formula & symmetry & theory & theoretical band gap [eV] & experimental value \\
\hline
rhombohedral SiGe & R3 & GFN1-xTB (tight binding) & 0.33 & Si0.5Ge0.5 (alloy, amorphous): optical gap 1.45 eV (film, hydrogenated a-Si,Ge:H, about 50 at.% Ge, glow discharge, Tauc plot) \\